Simulation summary

MnRuSe2 (No. 115) by rev-vdW-DF2 -> cell parameter a 3.763 Å, unit cell dimension c 5.627 Å, volumetric mass density 6.542 g/cm³, mean NN distance 2.436 Å
α′-CoFe, +3% isotropic strain within the (110) plane by r2SCAN meta-GGA -> average DOS within approximately ±0.2 eV of the Fermi level 0.312 states/eV per atom, Fermi velocity averaged over the Fermi surface 6.909 10⁵ m/s, spin polarization P close to the Fermi level -16.41 %, largest atomic spin magnetic moment 3.135 Bohr magnetons, μ_orb of the most magnetic element 0.046 Bohr magnetons, elastic strain energy 24.67 meV/atom [experiment: unstrained CoFe (ordered CsCl type, Pm-3m): ordered moment = 3.05 μB (for Fe, approximate)]
CoPt3Cu4 (C2/m) by HSE06 hybrid DFT -> average DOS within approximately ±0.2 eV of the Fermi level 0.289 states/eV per atom, spin polarization P close to the Fermi level -11.18 %, largest atomic spin magnetic moment 2.373 Bohr magnetons
Sc3CoSn3Ge2 (No. 189) by DFT (PBEsol) -> formation energy per atom -0.51 eV per atom